Calculated properties

DFT-r2SCAN predicts that Ruddlesden–Popper Sr3Ti2O7 (remark: without LO-TO splitting) has a highest Γ-point phonon frequency of 689 1/cm.
DFT-r2SCAN predicts that K2CdSiO4 (Pca21) (remark: without LO-TO splitting) has a highest Γ-point phonon frequency of 958 1/cm.
B3LYP gives AgAlTe2 (I-42d) (remark: without LO-TO splitting) a highest Γ-point phonon frequency of 302 1/cm.
r2SCAN+rVV10 gives KCd2Br5 (P21/m) (remark: without LO-TO splitting) a highest Γ-point phonon frequency of 223 1/cm.
r2SCANh gives kesterite Ag2ZnSiSe4 (remark: without LO-TO splitting) a highest Γ-point phonon frequency of 404 1/cm.
DFT-r2SCAN gives strontium pyrotantalate (Cmcm) (remark: without LO-TO splitting) a highest Γ-point phonon frequency of 877 1/cm.
r2SCANh gives rubidium hexatitanate (C2/m) (remark: without LO-TO splitting) a highest Γ-point phonon frequency of 921 1/cm.